Relaxed structures from a DFT study of Co at the coincidence interface of Cu(111) with Mo(110)

They can include metastable forms and reference structures, such as a clean host or a free molecule. Learned potentials proposed many of the starting structures, and made any amorphous part.

A periodic cell (CoCu119Mo64, net moment 1.8 μB), relaxed in r2SCAN with the first 36 atoms held:
184
Lattice="0 8.7579 0 -12.641 0 0 0 0.8356 21.565" pbc="T T T"
Mo -6.315 2.21 18.606
Mo -3.156 2.21 18.606
Mo -12.635 2.297 18.583
Mo -9.477 2.297 18.583
Mo -7.895 4.444 18.608
Mo -4.735 4.381 18.596
Mo -1.576 4.444 18.608
Mo -11.056 4.502 18.569
Mo -6.315 6.589 18.606
Mo -3.156 6.589 18.606
Mo -12.635 6.676 18.583
Mo -9.477 6.676 18.583
Mo -7.895 8.823 18.608
Mo -4.735 8.76 18.596
Mo -1.576 8.823 18.608
Mo -11.056 8.881 18.569
Cu -12.337 0.943 20.82
Cu -9.775 0.943 20.82
Cu -4.735 1.408 20.832
Cu -11.056 3.079 20.787
Cu -12.337 5.322 20.82
Cu -9.775 5.322 20.82
Cu -4.735 5.787 20.832
Cu -11.056 7.458 20.787
Cu -7.267 1.236 20.907
Cu -2.204 1.236 20.907
Cu -8.517 3.266 20.888
Cu -0.954 3.266 20.888
Cu -6.01 3.55 20.863
Cu -3.46 3.55 20.863
Cu -7.267 5.615 20.907
Cu -2.204 5.615 20.907
Cu -8.517 7.645 20.888
Cu -0.954 7.645 20.888
Cu -6.01 7.929 20.863
Cu -3.46 7.929 20.863
Cu -12.327 1.743 1.345
Cu -9.787 1.743 1.347
Cu -11.058 3.917 1.329
Cu -12.327 6.122 1.345
Cu -9.787 6.122 1.346
Cu -11.057 8.297 1.329
Cu -7.241 1.844 1.403
Cu -2.234 1.844 1.403
Cu -4.738 1.895 1.392
Cu -8.512 3.978 1.378
Cu -0.962 3.977 1.376
Cu -5.984 4.071 1.402
Cu -3.491 4.071 1.402
Cu -7.241 6.223 1.404
Cu -2.234 6.223 1.402
Cu -4.738 6.274 1.391
Cu -8.512 8.357 1.379
Cu -0.962 8.357 1.376
Cu -5.985 8.45 1.401
Cu -3.492 8.451 1.401
Cu -11.06 1.055 3.401
Cu -8.527 1.082 3.431
Cu -0.951 1.08 3.433
Cu -12.325 3.251 3.409
Cu -9.796 3.252 3.408
Cu -11.059 5.434 3.4
Cu -8.527 5.46 3.433
Cu -0.951 5.459 3.432
Cu -12.324 7.631 3.408
Cu -9.796 7.631 3.408
Cu -5.996 1.119 3.473
Cu -3.481 1.119 3.476
Cu -7.259 3.294 3.459
Cu -4.737 3.312 3.48
Cu -2.218 3.293 3.46
Cu -5.995 5.497 3.475
Cu -3.481 5.498 3.476
Cu -7.259 7.673 3.459
Cu -4.738 7.691 3.477
Cu -2.219 7.672 3.458
Cu -12.315 0.336 5.477
Cu -9.803 0.336 5.477
Cu -7.271 0.374 5.518
Cu -4.737 0.401 5.547
Cu -2.202 0.376 5.519
Cu -11.059 2.521 5.474
Cu -8.539 2.54 5.491
Cu -0.935 2.54 5.494
Cu -6.002 2.583 5.54
Cu -3.468 2.583 5.545
Cu -12.315 4.714 5.476
Cu -9.803 4.714 5.478
Cu -7.271 4.752 5.52
Cu -4.734 4.779 5.549
Cu -2.202 4.752 5.519
Cu -11.06 6.899 5.474
Cu -8.54 6.919 5.492
Cu -0.936 6.918 5.489
Cu -6.003 6.961 5.54
Cu -3.471 6.962 5.54
Cu -9.813 1.763 7.55
Cu -8.557 3.992 7.548
Cu -9.815 6.141 7.55
Cu -8.557 8.371 7.547
Cu -0.922 8.363 7.547
Cu -12.306 1.759 7.557
Cu -7.284 1.86 7.57
Cu -4.737 1.921 7.615
Cu -2.19 1.86 7.585
Cu -11.062 3.936 7.564
Cu -0.923 3.983 7.558
Cu -6.008 4.094 7.6
Cu -3.46 4.091 7.613
Cu -12.308 6.138 7.553
Cu -7.286 6.238 7.571
Cu -2.192 6.231 7.57
Cu -4.742 6.296 7.612
Cu -11.061 8.317 7.563
Cu -6.009 8.474 7.599
Cu -3.469 8.469 7.598
Cu -0.958 1.025 9.611
Cu -8.524 1.066 9.606
Cu -7.275 3.412 9.629
Cu -8.529 5.443 9.607
Cu -0.967 5.41 9.611
Cu -9.784 7.508 9.65
Cu -7.274 7.79 9.626
Cu -2.213 7.76 9.619
Cu -11.06 0.885 9.687
Cu -6.017 1.348 9.689
Cu -3.469 1.32 9.677
Cu -12.355 3.109 9.663
Cu -9.786 3.127 9.652
Co -2.233 3.378 9.698
Cu -4.741 3.585 9.717
Cu -11.064 5.263 9.685
Cu -6.021 5.726 9.692
Cu -3.476 5.721 9.679
Cu -12.345 7.488 9.663
Cu -4.743 7.957 9.718
Mo -7.878 2.232 11.907
Mo -4.714 2.187 11.938
Mo -1.549 2.247 11.887
Mo -11.037 2.295 11.922
Mo -6.298 4.386 11.934
Mo -3.14 4.395 11.915
Mo -12.614 4.47 11.913
Mo -9.461 4.468 11.909
Mo -7.879 6.614 11.905
Mo -4.722 6.565 11.945
Mo -1.555 6.623 11.905
Mo -11.035 6.672 11.918
Mo -9.459 8.844 11.907
Mo -6.299 8.769 11.93
Mo -3.141 8.764 11.928
Mo -12.612 8.851 11.912
Mo -6.306 2.219 14.145
Mo -3.145 2.226 14.139
Mo -12.624 2.268 14.13
Mo -9.463 2.266 14.13
Mo -7.886 4.431 14.135
Mo -4.727 4.401 14.15
Mo -1.564 4.431 14.131
Mo -11.044 4.468 14.132
Mo -12.627 6.646 14.128
Mo -9.464 6.645 14.131
Mo -6.306 6.599 14.144
Mo -3.143 6.6 14.143
Mo -11.046 8.845 14.129
Mo -7.885 8.811 14.135
Mo -4.724 8.781 14.146
Mo -1.566 8.815 14.132
Mo -7.888 2.249 16.379
Mo -4.727 2.214 16.386
Mo -11.049 2.282 16.365
Mo -1.568 2.251 16.379
Mo -6.308 4.415 16.384
Mo -3.147 4.415 16.385
Mo -12.63 4.465 16.371
Mo -9.467 4.462 16.37
Mo -7.888 6.628 16.379
Mo -4.727 6.595 16.385
Mo -1.568 6.629 16.378
Mo -11.049 6.663 16.365
Mo -12.63 8.842 16.369
Mo -9.467 8.841 16.37
Mo -6.308 8.793 16.384
Mo -3.146 8.795 16.382

A periodic cell (CoCu119Mo64, net moment 1.8 μB), relaxed in r2SCAN with the first 36 atoms held:
184
Lattice="0 8.7579 0 -12.641 0 0 0 0.8356 21.565" pbc="T T T"
Mo -6.315 2.21 18.606
Mo -3.156 2.21 18.606
Mo -12.635 2.297 18.583
Mo -9.477 2.297 18.583
Mo -7.895 4.444 18.608
Mo -4.735 4.381 18.596
Mo -1.576 4.444 18.608
Mo -11.056 4.502 18.569
Mo -6.315 6.589 18.606
Mo -3.156 6.589 18.606
Mo -12.635 6.676 18.583
Mo -9.477 6.676 18.583
Mo -7.895 8.823 18.608
Mo -4.735 8.76 18.596
Mo -1.576 8.823 18.608
Mo -11.056 8.881 18.569
Cu -12.337 0.943 20.82
Cu -9.775 0.943 20.82
Cu -4.735 1.408 20.832
Cu -11.056 3.079 20.787
Cu -12.337 5.322 20.82
Cu -9.775 5.322 20.82
Cu -4.735 5.787 20.832
Cu -11.056 7.458 20.787
Cu -7.267 1.236 20.907
Cu -2.204 1.236 20.907
Cu -8.517 3.266 20.888
Cu -0.954 3.266 20.888
Cu -6.01 3.55 20.863
Cu -3.46 3.55 20.863
Cu -7.267 5.615 20.907
Cu -2.204 5.615 20.907
Cu -8.517 7.645 20.888
Cu -0.954 7.645 20.888
Cu -6.01 7.929 20.863
Cu -3.46 7.929 20.863
Cu -12.324 1.743 1.346
Cu -9.785 1.742 1.347
Cu -11.054 3.918 1.329
Cu -12.324 6.123 1.345
Cu -9.784 6.122 1.346
Cu -11.054 8.296 1.329
Cu -7.237 1.844 1.403
Cu -2.23 1.844 1.404
Cu -4.734 1.894 1.392
Cu -8.508 3.978 1.377
Cu -0.959 3.978 1.377
Cu -5.98 4.071 1.402
Cu -3.487 4.071 1.402
Cu -7.237 6.223 1.403
Cu -2.231 6.223 1.403
Cu -4.734 6.274 1.39
Cu -8.508 8.357 1.378
Cu -0.959 8.357 1.378
Cu -5.981 8.45 1.401
Cu -3.488 8.45 1.402
Cu -11.055 1.054 3.403
Cu -8.52 1.082 3.43
Cu -0.944 1.08 3.435
Cu -12.318 3.251 3.409
Cu -9.788 3.252 3.406
Cu -11.053 5.434 3.401
Cu -8.521 5.46 3.43
Cu -0.945 5.46 3.432
Cu -12.318 7.63 3.411
Cu -9.789 7.631 3.407
Cu -5.988 1.118 3.473
Cu -3.473 1.118 3.478
Cu -7.252 3.293 3.459
Cu -4.731 3.311 3.478
Cu -2.211 3.293 3.462
Cu -5.989 5.497 3.473
Cu -3.475 5.498 3.474
Cu -7.253 7.672 3.458
Cu -4.732 7.691 3.476
Cu -2.212 7.673 3.462
Cu -12.305 0.336 5.483
Cu -9.793 0.335 5.476
Cu -7.262 0.372 5.517
Cu -4.726 0.399 5.547
Cu -2.19 0.375 5.526
Cu -11.048 2.521 5.472
Cu -8.53 2.539 5.492
Cu -0.925 2.54 5.495
Cu -5.991 2.58 5.541
Cu -3.458 2.581 5.545
Cu -12.305 4.715 5.475
Cu -9.792 4.714 5.476
Cu -7.262 4.752 5.517
Cu -4.728 4.778 5.545
Cu -2.193 4.755 5.518
Cu -11.049 6.9 5.474
Cu -8.53 6.918 5.491
Cu -0.925 6.923 5.495
Cu -5.993 6.96 5.539
Cu -3.462 6.962 5.539
Cu -8.545 3.988 7.547
Cu -0.91 3.99 7.547
Cu -8.544 8.368 7.547
Cu -12.292 1.762 7.561
Cu -9.8 1.76 7.55
Cu -7.273 1.855 7.571
Cu -4.724 1.916 7.616
Cu -2.168 1.852 7.591
Cu -11.047 3.938 7.56
Cu -5.998 4.09 7.598
Cu -3.459 4.091 7.596
Cu -12.294 6.139 7.552
Cu -9.8 6.14 7.551
Cu -7.274 6.234 7.569
Cu -2.181 6.235 7.571
Cu -4.728 6.297 7.612
Cu -11.046 8.315 7.563
Cu -0.906 8.376 7.571
Cu -5.998 8.47 7.597
Cu -3.456 8.472 7.601
Cu -8.514 1.053 9.61
Cu -7.261 3.4 9.624
Cu -2.206 3.406 9.618
Cu -8.51 5.434 9.608
Cu -0.949 5.426 9.611
Cu -7.257 7.78 9.623
Cu -2.205 7.768 9.621
Cu -11.059 0.88 9.682
Co -0.953 1.038 9.693
Cu -6.003 1.341 9.69
Cu -3.453 1.342 9.689
Cu -12.338 3.116 9.653
Cu -9.771 3.121 9.651
Cu -4.732 3.579 9.719
Cu -11.049 5.26 9.686
Cu -6.002 5.719 9.686
Cu -3.457 5.712 9.684
Cu -12.325 7.482 9.66
Cu -9.767 7.501 9.655
Cu -4.727 7.961 9.717
Mo -7.887 2.238 11.907
Mo -4.726 2.186 11.948
Mo -1.564 2.24 11.886
Mo -11.046 2.293 11.912
Mo -6.304 4.389 11.929
Mo -3.147 4.391 11.929
Mo -12.619 4.477 11.911
Mo -9.462 4.463 11.908
Mo -7.885 6.615 11.905
Mo -4.725 6.566 11.942
Mo -1.562 6.619 11.905
Mo -11.038 6.672 11.919
Mo -12.617 8.846 11.902
Mo -9.467 8.847 11.911
Mo -6.303 8.763 11.931
Mo -3.144 8.774 11.93
Mo -6.311 2.22 14.143
Mo -3.15 2.222 14.144
Mo -12.629 2.264 14.125
Mo -9.467 2.268 14.131
Mo -7.889 4.433 14.135
Mo -4.728 4.401 14.148
Mo -1.568 4.433 14.132
Mo -11.05 4.465 14.127
Mo -12.631 6.647 14.13
Mo -9.468 6.645 14.13
Mo -6.31 6.599 14.144
Mo -3.147 6.601 14.142
Mo -11.046 8.845 14.131
Mo -7.888 8.812 14.135
Mo -1.569 8.817 14.131
Mo -4.73 8.778 14.151
Mo -7.89 2.249 16.379
Mo -4.729 2.216 16.385
Mo -11.051 2.284 16.366
Mo -1.57 2.25 16.379
Mo -6.31 4.414 16.384
Mo -3.148 4.416 16.385
Mo -12.632 4.463 16.367
Mo -9.47 4.463 16.37
Mo -7.89 6.628 16.38
Mo -4.729 6.594 16.385
Mo -1.57 6.63 16.377
Mo -11.051 6.661 16.365
Mo -12.632 8.843 16.37
Mo -9.47 8.841 16.37
Mo -6.311 8.794 16.384
Mo -3.149 8.794 16.386

A periodic cell (CoCu119Mo64, net moment 1.9 μB), relaxed in r2SCAN with the first 36 atoms held:
184
Lattice="0 8.7579 0 -12.641 0 0 0 0.8356 21.565" pbc="T T T"
Mo -6.315 2.21 18.606
Mo -3.156 2.21 18.606
Mo -12.635 2.297 18.583
Mo -9.477 2.297 18.583
Mo -7.895 4.444 18.608
Mo -4.735 4.381 18.596
Mo -1.576 4.444 18.608
Mo -11.056 4.502 18.569
Mo -6.315 6.589 18.606
Mo -3.156 6.589 18.606
Mo -12.635 6.676 18.583
Mo -9.477 6.676 18.583
Mo -7.895 8.823 18.608
Mo -4.735 8.76 18.596
Mo -1.576 8.823 18.608
Mo -11.056 8.881 18.569
Cu -12.337 0.943 20.82
Cu -9.775 0.943 20.82
Cu -4.735 1.408 20.832
Cu -11.056 3.079 20.787
Cu -12.337 5.322 20.82
Cu -9.775 5.322 20.82
Cu -4.735 5.787 20.832
Cu -11.056 7.458 20.787
Cu -7.267 1.236 20.907
Cu -2.204 1.236 20.907
Cu -8.517 3.266 20.888
Cu -0.954 3.266 20.888
Cu -6.01 3.55 20.863
Cu -3.46 3.55 20.863
Cu -7.267 5.615 20.907
Cu -2.204 5.615 20.907
Cu -8.517 7.645 20.888
Cu -0.954 7.645 20.888
Cu -6.01 7.929 20.863
Cu -3.46 7.929 20.863
Cu -12.326 1.742 1.344
Cu -9.785 1.742 1.346
Cu -11.056 3.917 1.329
Cu -12.326 6.12 1.344
Cu -9.786 6.121 1.347
Cu -11.056 8.295 1.328
Cu -7.239 1.843 1.403
Cu -2.233 1.843 1.401
Cu -4.737 1.894 1.391
Cu -8.51 3.977 1.377
Cu -0.961 3.977 1.376
Cu -5.983 4.071 1.401
Cu -3.49 4.071 1.4
Cu -7.239 6.223 1.403
Cu -2.232 6.222 1.402
Cu -4.736 6.273 1.391
Cu -8.51 8.356 1.378
Cu -5.983 8.45 1.401
Cu -3.49 8.449 1.4
Cu -0.961 8.355 1.376
Cu -11.057 1.052 3.399
Cu -8.524 1.081 3.431
Cu -0.948 1.078 3.429
Cu -12.321 3.25 3.408
Cu -9.792 3.251 3.407
Cu -11.057 5.432 3.401
Cu -8.524 5.459 3.43
Cu -0.948 5.457 3.431
Cu -12.321 7.627 3.407
Cu -9.792 7.63 3.408
Cu -5.993 1.118 3.473
Cu -3.479 1.117 3.473
Cu -7.256 3.293 3.457
Cu -4.736 3.312 3.476
Cu -2.216 3.292 3.457
Cu -5.993 5.497 3.473
Cu -3.478 5.496 3.473
Cu -7.256 7.672 3.459
Cu -4.735 7.69 3.477
Cu -2.216 7.67 3.459
Cu -12.31 0.334 5.474
Cu -9.799 0.334 5.478
Cu -7.267 0.372 5.518
Cu -4.732 0.398 5.545
Cu -2.197 0.372 5.517
Cu -11.053 2.519 5.474
Cu -8.532 2.539 5.489
Cu -0.932 2.539 5.49
Cu -5.997 2.581 5.539
Cu -3.468 2.581 5.536
Cu -12.309 4.711 5.478
Cu -9.796 4.714 5.476
Cu -7.266 4.751 5.518
Cu -4.732 4.777 5.545
Cu -2.199 4.751 5.515
Cu -11.054 6.897 5.474
Cu -8.534 6.918 5.491
Cu -0.93 6.915 5.49
Cu -5.997 6.96 5.539
Cu -3.466 6.96 5.538
Cu -9.802 1.761 7.549
Cu -8.547 3.989 7.547
Cu -0.916 3.987 7.55
Cu -8.548 8.368 7.548
Cu -0.917 8.362 7.548
Co -12.303 1.761 7.557
Cu -7.276 1.855 7.569
Cu -4.734 1.914 7.613
Cu -2.191 1.851 7.569
Cu -11.052 3.939 7.564
Cu -6.003 4.091 7.599
Cu -3.465 4.087 7.598
Cu -12.299 6.138 7.556
Cu -9.804 6.14 7.551
Cu -7.277 6.234 7.57
Cu -2.187 6.227 7.57
Cu -4.733 6.293 7.614
Cu -11.052 8.315 7.562
Cu -6.003 8.468 7.598
Cu -3.464 8.466 7.598
Cu -0.958 1.042 9.613
Cu -8.514 1.058 9.608
Cu -7.263 3.403 9.625
Cu -2.201 3.39 9.62
Cu -8.514 5.436 9.608
Cu -0.951 5.424 9.616
Cu -7.263 7.782 9.625
Cu -2.205 7.766 9.621
Cu -11.054 0.887 9.685
Cu -6.006 1.342 9.689
Cu -3.46 1.335 9.684
Cu -12.335 3.114 9.666
Cu -9.776 3.124 9.652
Cu -4.731 3.58 9.719
Cu -11.052 5.265 9.689
Cu -6.006 5.722 9.69
Cu -3.457 5.711 9.683
Cu -12.334 7.499 9.659
Cu -9.772 7.503 9.655
Cu -4.73 7.959 9.719
Mo -7.883 2.236 11.904
Mo -4.721 2.184 11.945
Mo -1.557 2.245 11.908
Mo -11.039 2.297 11.92
Mo -6.302 4.386 11.931
Mo -3.141 4.391 11.928
Mo -12.619 4.473 11.917
Mo -9.46 4.467 11.909
Mo -7.882 6.615 11.906
Mo -4.72 6.563 11.944
Mo -1.557 6.622 11.908
Mo -11.039 6.676 11.92
Mo -9.46 8.847 11.909
Mo -6.301 8.765 11.931
Mo -3.138 8.771 11.927
Mo -12.618 8.852 11.912
Mo -6.307 2.221 14.145
Mo -3.145 2.222 14.143
Mo -12.628 2.268 14.131
Mo -9.466 2.266 14.13
Mo -7.887 4.433 14.135
Mo -4.727 4.401 14.149
Mo -1.567 4.435 14.136
Mo -11.047 4.468 14.131
Mo -12.628 6.648 14.13
Mo -9.466 6.646 14.131
Mo -6.308 6.599 14.144
Mo -3.146 6.601 14.144
Mo -11.047 8.846 14.13
Mo -7.886 8.812 14.135
Mo -4.727 8.78 14.149
Mo -1.567 8.814 14.135
Mo -7.889 2.249 16.379
Mo -4.729 2.216 16.386
Mo -11.049 2.283 16.366
Mo -1.569 2.251 16.38
Mo -6.31 4.415 16.385
Mo -3.148 4.416 16.385
Mo -12.631 4.464 16.37
Mo -9.468 4.462 16.37
Mo -7.889 6.628 16.379
Mo -4.729 6.594 16.385
Mo -1.569 6.63 16.38
Mo -11.049 6.662 16.366
Mo -12.631 8.843 16.37
Mo -9.468 8.842 16.37
Mo -6.31 8.794 16.384
Mo -3.148 8.795 16.385

A slab (CoCu120Mo64, net moment 2 μB), relaxed in r2SCAN with the first 36 atoms held:
185
Lattice="0 8.7579 0 -12.641 0 0 0 0 32.21" pbc="T T F"
Mo -4.735 0.002 13.129
Mo -11.056 0.123 13.102
Mo -7.895 0.065 13.141
Mo -1.576 0.065 13.141
Mo -6.315 2.21 13.139
Mo -3.156 2.21 13.139
Mo -12.635 2.297 13.116
Mo -9.477 2.297 13.116
Mo -7.895 4.444 13.141
Mo -4.735 4.381 13.129
Mo -1.576 4.444 13.141
Mo -11.056 4.502 13.102
Mo -6.315 6.589 13.139
Mo -3.156 6.589 13.139
Mo -12.635 6.676 13.116
Mo -9.477 6.676 13.116
Cu -11.056 3.079 15.319
Cu -11.056 7.458 15.319
Cu -12.337 0.943 15.353
Cu -9.775 0.943 15.353
Cu -7.267 1.236 15.44
Cu -2.204 1.236 15.44
Cu -4.735 1.408 15.365
Cu -8.517 3.266 15.421
Cu -0.954 3.266 15.421
Cu -6.01 3.55 15.396
Cu -3.46 3.55 15.396
Cu -12.337 5.322 15.353
Cu -9.775 5.322 15.353
Cu -7.267 5.615 15.44
Cu -2.204 5.615 15.44
Cu -4.735 5.787 15.365
Cu -8.517 7.645 15.421
Cu -0.954 7.645 15.421
Cu -6.01 7.929 15.396
Cu -3.46 7.929 15.396
Co -12.64 2.26 4.718
Mo -12.639 0.093 6.418
Mo -12.635 4.43 6.419
Mo -3.157 0.05 6.491
Mo -9.474 0.063 6.484
Mo -6.315 0.055 6.502
Mo -4.729 2.245 6.524
Mo -11.015 2.265 6.48
Mo -7.9 2.254 6.52
Mo -1.616 2.254 6.485
Mo -6.315 4.44 6.502
Mo -3.156 4.446 6.49
Mo -9.472 4.46 6.484
Mo -11.065 6.643 6.486
Mo -7.896 6.632 6.502
Mo -4.733 6.625 6.506
Mo -1.566 6.634 6.491
Mo -11.053 0.074 8.644
Mo -12.637 2.263 8.644
Mo -11.053 4.458 8.645
Mo -12.636 6.642 8.639
Mo -7.893 0.061 8.659
Mo -4.736 0.05 8.663
Mo -1.578 0.062 8.653
Mo -6.314 2.247 8.663
Mo -3.173 2.247 8.687
Mo -9.457 2.262 8.679
Mo -7.893 4.449 8.66
Mo -4.736 4.437 8.663
Mo -1.579 4.446 8.652
Mo -9.479 6.642 8.651
Mo -6.314 6.626 8.663
Mo -3.151 6.626 8.659
Mo -6.316 0.046 10.914
Mo -3.153 0.042 10.916
Mo -12.637 0.084 10.894
Mo -9.477 0.079 10.904
Mo -4.732 2.228 10.91
Mo -11.057 2.281 10.898
Mo -7.898 2.255 10.907
Mo -1.576 2.255 10.912
Mo -6.315 4.425 10.914
Mo -3.152 4.43 10.916
Mo -12.637 4.463 10.894
Mo -9.477 4.467 10.903
Mo -7.897 6.634 10.909
Mo -4.733 6.606 10.912
Mo -1.573 6.633 10.908
Mo -11.059 6.66 10.894
Cu -11.055 0.358 17.431
Cu -12.325 2.563 17.446
Cu -9.786 2.563 17.447
Cu -11.055 4.737 17.431
Cu -12.325 6.941 17.447
Cu -9.786 6.942 17.447
Cu -8.51 0.42 17.477
Cu -0.959 0.418 17.477
Cu -5.981 0.512 17.495
Cu -3.487 0.511 17.495
Cu -7.238 2.664 17.5
Cu -4.734 2.714 17.484
Cu -2.23 2.663 17.499
Cu -8.51 4.799 17.477
Cu -0.959 4.797 17.477
Cu -5.981 4.891 17.495
Cu -3.487 4.89 17.495
Cu -7.238 7.043 17.5
Cu -2.23 7.042 17.5
Cu -4.733 7.092 17.484
Cu -11.055 1.868 19.505
Cu -8.52 1.895 19.532
Cu -0.948 1.893 19.531
Cu -12.321 4.064 19.512
Cu -9.788 4.066 19.512
Cu -11.054 6.247 19.505
Cu -8.52 6.274 19.532
Cu -0.948 6.271 19.531
Cu -12.321 8.444 19.512
Cu -9.788 8.445 19.512
Cu -5.99 1.923 19.563
Cu -3.478 1.923 19.562
Cu -7.253 4.103 19.554
Cu -4.734 4.115 19.564
Cu -2.215 4.101 19.553
Cu -5.99 6.303 19.563
Cu -3.478 6.301 19.563
Cu -7.253 8.482 19.554
Cu -4.734 8.494 19.564
Cu -2.215 8.48 19.552
Cu -12.319 1.156 21.581
Cu -9.791 1.157 21.583
Cu -7.262 1.176 21.613
Cu -4.735 1.18 21.627
Cu -2.207 1.174 21.61
Cu -11.055 3.343 21.576
Cu -8.527 3.356 21.598
Cu -5.998 3.369 21.624
Cu -3.472 3.368 21.623
Cu -0.942 3.354 21.594
Cu -12.319 5.535 21.581
Cu -9.791 5.536 21.583
Cu -7.262 5.555 21.614
Cu -4.735 5.559 21.627
Cu -2.207 5.553 21.611
Cu -11.055 7.722 21.576
Cu -8.527 7.735 21.598
Cu -5.998 7.748 21.624
Cu -3.472 7.747 21.622
Cu -0.942 7.733 21.594
Cu -11.053 0.42 23.638
Cu -12.316 2.611 23.642
Cu -9.79 2.612 23.643
Cu -11.053 4.799 23.638
Cu -12.316 6.99 23.641
Cu -9.79 6.991 23.643
Cu -8.526 0.427 23.655
Cu -5.998 0.436 23.678
Cu -3.468 0.435 23.677
Cu -0.94 0.426 23.652
Cu -7.262 2.622 23.669
Cu -4.733 2.626 23.681
Cu -2.204 2.621 23.666
Cu -8.526 4.806 23.655
Cu -5.998 4.814 23.678
Cu -3.468 4.814 23.677
Cu -0.94 4.805 23.653
Cu -7.262 7.001 23.669
Cu -4.733 7.005 23.681
Cu -2.204 7 23.666
Cu -11.05 1.88 25.683
Cu -8.527 1.884 25.698
Cu -5.997 1.891 25.718
Cu -3.463 1.89 25.715
Cu -0.933 1.884 25.695
Cu -12.312 4.07 25.686
Cu -9.789 4.071 25.688
Cu -7.263 4.078 25.71
Cu -4.73 4.081 25.719
Cu -2.197 4.077 25.706
Cu -11.05 6.259 25.683
Cu -8.527 6.263 25.699
Cu -5.997 6.27 25.718
Cu -3.463 6.269 25.715
Cu -0.933 6.263 25.695
Cu -12.312 8.449 25.686
Cu -9.789 8.45 25.688
Cu -7.263 8.457 25.71
Cu -4.73 8.46 25.719
Cu -2.197 8.456 25.706
